DFT results

Formula & Symmetry & Case & Functional & Remark & Result \\
\hline
reaction ZrCpCl3(g) + 2 [AlCl3]2(g) + 13/2 H2(g) → ZrAl3(s) + AlCl3(g) + CpH(g) + 12 HCl(g) & - & - & RPBE//rev-vdW-DF2 & this method missed its lab check, putting depositions too far uphill & reaction energy without zero-point or thermal corrections 13.86 eV; Gibbs reaction energy at 200 °C, all gases at 1 bar each 10.62 eV; Gibbs reaction energy at 300 °C, all gases at 1 bar each 9.95 eV; Gibbs reaction energy at 400 °C, all gases at 1 bar each 9.30 eV \\
zinc-blende CdTe & F-43m & Os on Cd's site, net spin 1 μB at charge +1 and 2 μB at charge 0 & DD-r²SCAN & the spin is unsure; such values missed their lab check & Franck–Condon shift dFC in charge state +1, from the geometry of charge state 0 0.27 eV; Huang–Rhys factor on the q = +1 potential energy surface, starting from the q = 0 structure 41; effective phonon energy ħΩ in charge state +1, along the +1/0 configuration coordinate 6 meV; Franck–Condon shift dFC in charge state 0, from the geometry of charge state +1 0.25 eV; Huang–Rhys factor on the q = 0 potential energy surface, starting from the q = +1 structure 37; effective phonon energy ħΩ in charge state 0, along the +1/0 configuration coordinate 6 meV \\
solid C8H18S2Te (SMILES CC(C)(C)S[Te]SC(C)(C)C) & - & molecular crystal, space group C2/c, 2 formula units per primitive cell & rev-vdW-DF2 & this method missed its lab check on differences between like compounds & zero-point energy contribution to the sublimation enthalpy -2.9 kJ/mol \\
amorphous gallium-zinc oxide (2:1 Ga:Zn) & - & O atom (bonded to 2 Ga and 1 Zn; to 3 Ga and 1 Zn without the defect; 2.83 Å from the defect) at interstitial H (charge -1; as a hydroxyl; nearest metals Zn at 2.3 Å, Ga at 2.4 Å, Ga at 2.5 Å, Ga at 2.7 Å and Ga at 2.8 Å) & r2SCAN & such values missed their lab check; a learned potential made the glass; metals trap two of the electrons; includes a lasting rearrangement of the glass & ¹⁷O C_Q 5.55 MHz; electric field gradient asymmetry parameter 0.60 \\